Calculations on HfSnO3 (Pm-3m) with MACE-MPA-0 (machine-learned potential) yield a bulk elastic modulus of 165 GPa.
Calculations on cubic perovskite BZO (P4mm symmetry prior to optimization) with DFT (LDA) yield a bulk elastic modulus of 175 GPa.
Calculations on Sc2ZnAl (P4/mmm) with SevenNet-l3i5 (machine-learned potential) yield a bulk elastic modulus of 81 GPa.
Calculations on Cr (chromium metal) (Im-3m) with MEAM (force field) yield a bulk elastic modulus of 191 GPa. Measurements on it find a bulk modulus of 160 GPa (298 K).